DFT results

an O vacancy near the interface of HfO2/SiO2 on Si(001) (model 2) (a-HfO2, 3.7 Å from interface 3 = 2nd SiO2/HfO2 interface, 3×Hf coordination) was studied in HISS (remark: one site in one model; a lower structure may be missing; the same calculation in HSE06 missed its lab check), where its Fermi energy relative to the Si VBM at which charge states +2 and 0 are equally stable equals 1.37 eV.